O vacancy near the amorphous HfO2/amorphous In2O3 interface, 6.5 Å from interface 1 on the amorphous In2O3 side by TASK (remark: one site in one model; the glass itself may hold the carrier; a lower structure may be missing; the same calculation in HSE06 missed its lab check) -> ε(+2/0) − E_VBM, a-In2O3 1.97 eV